Calculated properties

Tc$_{3}$NiP$_{4}$ (Pm)
functional: r2SCAN
ε′(633 nm): 10
dielectric loss factor ε″ at 633 nm wavelength: 20

CaIn$_{15}$Sn$_{4}$ (P4/mmm)
functional: r2SCAN
Fermi-level density of states g(E$_{F}$) in the presence of SOC: 0.44 per eV per atom

BaCa$_{2}$Bi$_{2}$O$_{7}$ (I4/mmm)
functional: r2SCAN
mean Bader effective charge Q$_{B}$ of Ba: 1.64 e
mean Bader effective charge Q$_{B}$ of Ca: 1.55 e
mean Bader effective charge Q$_{B}$ of Bi: 2.17 e
mean Bader effective charge Q$_{B}$ of O: -1.30 e

Zr$_{4}$RhAg (Cmmm)
functional: r2SCAN
plasma energy: 3.39 eV
RMS Fermi velocity: 4.21 ×10⁵ m/s
resistivity–mean free path product (ρλ): 20.0 ×10⁻¹⁶ Ω m²
smallest intraband plasma frequency: 3.26 eV
ω$_{p}$,max: 3.48 eV
ρλ along the most favorable axis: 18.6 ×10⁻¹⁶ Ω m²

CaMnAl$_{9}$ (P6$_{3}$/mmc)
functional: r2SCAN
theoretical E$_{g}$: 0.00 eV

AgMnP$_{2}$S$_{6}$ (C2)
functional: r2SCAN+rVV10
largest spin magnetic moment in an atom-centered sphere: 3.85 μB

Th$_{2}$CoSi$_{2}$ (C2/m)
functional: r2SCAN
NN Co–Si separation: 2.35 angstrom
NN Th–Co separation: 2.89 angstrom
NN Th–Si separation: 2.92 angstrom

CoP$_{4}$O$_{12}$ (P$\bar{1}$)
functional: r2SCAN+U shifted to the HSE06 gap
refractive index in the long-wavelength limit: 1.80
clamped-ion dielectric permittivity ε(∞): 3.23
refractive index at a wavelength of 589 nm: 1.91
optical birefringence (λ → ∞): 0.332
Δn at 589 nm: 0.494
reciprocal dispersive power: 7.0

La$_{4}$GeSb$_{2}$Se (P2/m)
functional: r2SCAN+rVV10
theoretical E$_{g}$: 0.00 eV

MgRhPt$_{2}$ (Cmmm)
functional: r2SCAN
NN Mg–Pt separation: 2.74 angstrom
NN Rh–Pt separation: 2.74 angstrom

LaFeO2(O2) (P-1)
functional: HSE06
largest sphere-integrated Fe moment magnitude: 2.49 μB

W$_{6}$Mo (R$\bar{3}$)
functional: r2SCAN
remark: metallic, and in good metals electrons carry most of the heat
K/G: 2.00
v$_{l}$: 5.40 km/s
speed of sound (transverse waves): 2.96 km/s
Debye velocity: 3.30 km/s
θ$_{Debye}$: 391 K
minimum lattice thermal conductivity κ$_{min}$: 1.0 W/(m·K)

K$_{7}$BaY$_{2}$B$_{15}$O$_{30}$ (R32)
functional: r2SCAN
occupation n_2p per B atom: 1.1
normalized first moment of the occupied B 2p projected density of states about the VBM: -4.50 eV
occupation n_2p per O atom: 5.0
normalized first moment of the occupied O 2p projected density of states about the VBM: -2.46 eV

Ti$_{2}$Fe$_{3}$Sn (P6$_{3}$/mmc)
functional: r2SCAN
V/N: 14.9 Å³ per atom

antimony sulfoiodide (Pnma)
functional: r2SCAN+rVV10
average volume of antimony atoms by Bader partitioning: 23.8 Å3
average volume of sulfur atoms by Bader partitioning: 29.8 Å3
average volume of iodine atoms by Bader partitioning: 44.4 Å3

KTcF5 (C2/c)
functional: r2SCAN
electron band mass: 1.30 m_e